We ran r2SCAN on NiIr3Ge4 in Pm (remark: metallic, and in good metals electrons carry most of the heat) and found that its B/G ratio is 2.30, its longitudinal wave speed cL is 4.72 km s⁻¹, its transverse acoustic velocity is 2.48 km s⁻¹, its average speed of sound is 2.77 km s⁻¹, its characteristic Debye temperature Θ is 333 K and its minimum lattice contribution to the thermal conductivity is 0.88 W/mK.
When Mg14ZnVO16 in Pmmm is calculated with r2SCAN+U, the B/G ratio is 1.32, the longitudinal wave speed cL is 9.30 km s⁻¹, the transverse acoustic velocity is 5.70 km s⁻¹, the average speed of sound is 6.30 km s⁻¹, the characteristic Debye temperature Θ is 889 K and the minimum lattice contribution to the thermal conductivity is 2.6 W/mK.
When Ba2NiTe3O12 in R-3m, #166 is calculated with r2SCAN+U, the B/G ratio is 1.79, the longitudinal wave speed cL is 5.25 km s⁻¹, the transverse acoustic velocity is 2.97 km s⁻¹, the average speed of sound is 3.30 km s⁻¹, the characteristic Debye temperature Θ is 404 K and the minimum lattice contribution to the thermal conductivity is 1.1 W/mK.
We ran r2SCAN on HfTi2Al5 in I4/mmm, #139 (remark: metallic, and in good metals electrons carry most of the heat) and found that its B/G ratio is 1.37, its longitudinal wave speed cL is 6.70 km s⁻¹, its transverse acoustic velocity is 4.08 km s⁻¹, its average speed of sound is 4.50 km s⁻¹, its characteristic Debye temperature Θ is 528 K and its minimum lattice contribution to the thermal conductivity is 1.3 W/mK.
We ran r2SCAN on Fe2Ni3Pd3 in Pmmm (remark: metallic, and in good metals electrons carry most of the heat) and found that its B/G ratio is 2.36, its longitudinal wave speed cL is 5.54 km s⁻¹, its transverse acoustic velocity is 2.88 km s⁻¹, its average speed of sound is 3.22 km s⁻¹, its characteristic Debye temperature Θ is 411 K and its minimum lattice contribution to the thermal conductivity is 1.2 W/mK.
When La2MgNiO6 in R-3, #148 is calculated with r2SCAN+U, the B/G ratio is 2.20, the longitudinal wave speed cL is 6.37 km s⁻¹, the transverse acoustic velocity is 3.39 km s⁻¹, the average speed of sound is 3.79 km s⁻¹, the characteristic Debye temperature Θ is 501 K and the minimum lattice contribution to the thermal conductivity is 1.4 W/mK.
When W2Mo5 in C2/m, #12 is calculated with r2SCAN (remark: metallic, and in good metals electrons carry most of the heat), the B/G ratio is 2.09, the longitudinal wave speed cL is 6.05 km s⁻¹, the transverse acoustic velocity is 3.27 km s⁻¹, the average speed of sound is 3.65 km s⁻¹, the characteristic Debye temperature Θ is 434 K and the minimum lattice contribution to the thermal conductivity is 1.1 W/mK.
We ran r2SCAN+rVV10 on C6H12N2S2 in P21/c, #14 and found that its B/G ratio is 2.02, its longitudinal wave speed cL is 4.04 km s⁻¹, its transverse acoustic velocity is 2.21 km s⁻¹, its average speed of sound is 2.46 km s⁻¹, its characteristic Debye temperature Θ is 354 K and its minimum lattice contribution to the thermal conductivity is 1.1 W/mK.
We ran r2SCAN+U on DyMn2O5 in Pbam, #55 and found that its B/G ratio is 1.95, its longitudinal wave speed cL is 6.71 km s⁻¹, its transverse acoustic velocity is 3.70 km s⁻¹, its average speed of sound is 4.13 km s⁻¹, its characteristic Debye temperature Θ is 554 K and its minimum lattice contribution to the thermal conductivity is 1.6 W/mK.
When HgBeSe2 in I-42d, #122 is calculated with r2SCAN, the B/G ratio is 2.16, the longitudinal wave speed cL is 3.88 km s⁻¹, the transverse acoustic velocity is 2.08 km s⁻¹, the average speed of sound is 2.32 km s⁻¹, the characteristic Debye temperature Θ is 245 K and the minimum lattice contribution to the thermal conductivity is 0.56 W/mK.
When La2Ni4AuSi3 in P-4m2 is calculated with r2SCAN (remark: metallic, and in good metals electrons carry most of the heat), the B/G ratio is 3.57, the longitudinal wave speed cL is 4.75 km s⁻¹, the transverse acoustic velocity is 2.15 km s⁻¹, the average speed of sound is 2.42 km s⁻¹, the characteristic Debye temperature Θ is 282 K and the minimum lattice contribution to the thermal conductivity is 0.77 W/mK.
We ran r2SCAN on LaCu6Ga4 in P-6m2, #187 (remark: metallic, and in good metals electrons carry most of the heat) and found that its B/G ratio is 2.51, its longitudinal wave speed cL is 4.62 km s⁻¹, its transverse acoustic velocity is 2.36 km s⁻¹, its average speed of sound is 2.64 km s⁻¹, its characteristic Debye temperature Θ is 317 K and its minimum lattice contribution to the thermal conductivity is 0.84 W/mK.
When K3Ni2O4 in P21/m, #11 is calculated with r2SCAN+U, the B/G ratio is 2.36, the longitudinal wave speed cL is 4.68 km s⁻¹, the transverse acoustic velocity is 2.44 km s⁻¹, the average speed of sound is 2.73 km s⁻¹, the characteristic Debye temperature Θ is 323 K and the minimum lattice contribution to the thermal conductivity is 0.84 W/mK.
When CoPd4Pt4 in I4/mmm is calculated with r2SCAN (remark: metallic, and in good metals electrons carry most of the heat), the B/G ratio is 2.82, the longitudinal wave speed cL is 4.50 km s⁻¹, the transverse acoustic velocity is 2.21 km s⁻¹, the average speed of sound is 2.48 km s⁻¹, the characteristic Debye temperature Θ is 300 K and the minimum lattice contribution to the thermal conductivity is 0.82 W/mK.
We ran r2SCAN on Co2PS3 in P21 and found that its B/G ratio is 1.41, its longitudinal wave speed cL is 7.24 km s⁻¹, its transverse acoustic velocity is 4.37 km s⁻¹, its average speed of sound is 4.84 km s⁻¹, its characteristic Debye temperature Θ is 603 K and its minimum lattice contribution to the thermal conductivity is 1.6 W/mK.
We ran r2SCAN+U on CoGaCr2O6 in R3, #146 and found that its B/G ratio is 1.93, its longitudinal wave speed cL is 8.15 km s⁻¹, its transverse acoustic velocity is 4.51 km s⁻¹, its average speed of sound is 5.03 km s⁻¹, its characteristic Debye temperature Θ is 708 K and its minimum lattice contribution to the thermal conductivity is 2.1 W/mK.
We ran r2SCAN on Zr12CuAl3 in P4/mmm, #123 (remark: metallic, and in good metals electrons carry most of the heat) and found that its B/G ratio is 2.09, its longitudinal wave speed cL is 5.17 km s⁻¹, its transverse acoustic velocity is 2.79 km s⁻¹, its average speed of sound is 3.12 km s⁻¹, its characteristic Debye temperature Θ is 338 K and its minimum lattice contribution to the thermal conductivity is 0.79 W/mK.
We ran r2SCAN on Hf8C4N3 in C2/m, #12 (remark: metallic, and in good metals electrons carry most of the heat) and found that its B/G ratio is 1.40, its longitudinal wave speed cL is 5.98 km s⁻¹, its transverse acoustic velocity is 3.62 km s⁻¹, its average speed of sound is 4.00 km s⁻¹, its characteristic Debye temperature Θ is 508 K and its minimum lattice contribution to the thermal conductivity is 1.3 W/mK.
We ran r2SCAN on Y2Ru2Ge in C2/c, #15 (remark: metallic, and in good metals electrons carry most of the heat) and found that its B/G ratio is 2.99, its longitudinal wave speed cL is 4.73 km s⁻¹, its transverse acoustic velocity is 2.28 km s⁻¹, its average speed of sound is 2.56 km s⁻¹, its characteristic Debye temperature Θ is 280 K and its minimum lattice contribution to the thermal conductivity is 0.70 W/mK.
When Au4Sb in I4/m is calculated with r2SCAN (remark: metallic, and in good metals electrons carry most of the heat), the B/G ratio is 15.5, the longitudinal wave speed cL is 2.90 km s⁻¹, the transverse acoustic velocity is 0.71 km s⁻¹, the average speed of sound is 0.81 km s⁻¹, the characteristic Debye temperature Θ is 90 K and the minimum lattice contribution to the thermal conductivity is 0.34 W/mK.
When Y2HfTaN4 in P2/m, #10 is calculated with r2SCAN (remark: metallic, and in good metals electrons carry most of the heat), the B/G ratio is 1.47, the longitudinal wave speed cL is 6.78 km s⁻¹, the transverse acoustic velocity is 4.05 km s⁻¹, the average speed of sound is 4.48 km s⁻¹, the characteristic Debye temperature Θ is 575 K and the minimum lattice contribution to the thermal conductivity is 1.5 W/mK.
When HgMn(SeCN)4 in I-4 is calculated with r2SCAN, the B/G ratio is 2.43, the longitudinal wave speed cL is 1.95 km s⁻¹, the transverse acoustic velocity is 1.01 km s⁻¹, the average speed of sound is 1.13 km s⁻¹, the characteristic Debye temperature Θ is 119 K and the minimum lattice contribution to the thermal conductivity is 0.28 W/mK.
We ran r2SCAN on Ba7PdAu4 in Cm, #8 (remark: metallic, and in good metals electrons carry most of the heat) and found that its B/G ratio is 2.39, its longitudinal wave speed cL is 2.37 km s⁻¹, its transverse acoustic velocity is 1.23 km s⁻¹, its average speed of sound is 1.38 km s⁻¹, its characteristic Debye temperature Θ is 120 K and its minimum lattice contribution to the thermal conductivity is 0.23 W/mK.
We ran r2SCAN on Cu2ZnGa in Fm-3m, #225 (remark: metallic, and in good metals electrons carry most of the heat) and found that its B/G ratio is 3.33, its longitudinal wave speed cL is 4.67 km s⁻¹, its transverse acoustic velocity is 2.16 km s⁻¹, its average speed of sound is 2.44 km s⁻¹, its characteristic Debye temperature Θ is 311 K and its minimum lattice contribution to the thermal conductivity is 0.92 W/mK.
When Y3SbS in Cmcm, #63 is calculated with r2SCAN+rVV10 (remark: metallic, and in good metals electrons carry most of the heat), the B/G ratio is 1.86, the longitudinal wave speed cL is 4.92 km s⁻¹, the transverse acoustic velocity is 2.76 km s⁻¹, the average speed of sound is 3.07 km s⁻¹, the characteristic Debye temperature Θ is 310 K and the minimum lattice contribution to the thermal conductivity is 0.67 W/mK.
We ran r2SCAN on Y2Ni2Ag in P4/mbm, #127 (remark: metallic, and in good metals electrons carry most of the heat) and found that its B/G ratio is 2.77, its longitudinal wave speed cL is 4.29 km s⁻¹, its transverse acoustic velocity is 2.12 km s⁻¹, its average speed of sound is 2.38 km s⁻¹, its characteristic Debye temperature Θ is 264 K and its minimum lattice contribution to the thermal conductivity is 0.66 W/mK.
When Sc4Mn3Al16 in P4/mmm, #123 is calculated with r2SCAN (remark: metallic, and in good metals electrons carry most of the heat), the B/G ratio is 1.65, the longitudinal wave speed cL is 6.99 km s⁻¹, the transverse acoustic velocity is 4.04 km s⁻¹, the average speed of sound is 4.49 km s⁻¹, the characteristic Debye temperature Θ is 519 K and the minimum lattice contribution to the thermal conductivity is 1.3 W/mK.
When AgBiF4 in I41/amd is calculated with r2SCAN, the B/G ratio is 3.60, the longitudinal wave speed cL is 3.98 km s⁻¹, the transverse acoustic velocity is 1.79 km s⁻¹, the average speed of sound is 2.02 km s⁻¹, the characteristic Debye temperature Θ is 243 K and the minimum lattice contribution to the thermal conductivity is 0.69 W/mK.
When Y4Ni4Al in C2/m, #12 is calculated with r2SCAN (remark: metallic, and in good metals electrons carry most of the heat), the B/G ratio is 4.32, the longitudinal wave speed cL is 4.42 km s⁻¹, the transverse acoustic velocity is 1.86 km s⁻¹, the average speed of sound is 2.10 km s⁻¹, the characteristic Debye temperature Θ is 233 K and the minimum lattice contribution to the thermal conductivity is 0.63 W/mK.
We ran r2SCAN on ScIrIn in P-62m (remark: metallic, and in good metals electrons carry most of the heat) and found that its B/G ratio is 2.85, its longitudinal wave speed cL is 4.34 km s⁻¹, its transverse acoustic velocity is 2.12 km s⁻¹, its average speed of sound is 2.39 km s⁻¹, its characteristic Debye temperature Θ is 268 K and its minimum lattice contribution to the thermal conductivity is 0.68 W/mK.
When Re2C in P63/mmc, #194 is calculated with r2SCAN (remark: metallic, and in good metals electrons carry most of the heat), the B/G ratio is 1.51, the longitudinal wave speed cL is 6.59 km s⁻¹, the transverse acoustic velocity is 3.91 km s⁻¹, the average speed of sound is 4.33 km s⁻¹, the characteristic Debye temperature Θ is 571 K and the minimum lattice contribution to the thermal conductivity is 1.6 W/mK.
We ran r2SCAN+U on Ba2Co2F11 in P32 and found that its B/G ratio is 1.01, its longitudinal wave speed cL is 2.82 km s⁻¹, its transverse acoustic velocity is 1.84 km s⁻¹, its average speed of sound is 2.02 km s⁻¹, its characteristic Debye temperature Θ is 242 K and its minimum lattice contribution to the thermal conductivity is 0.58 W/mK.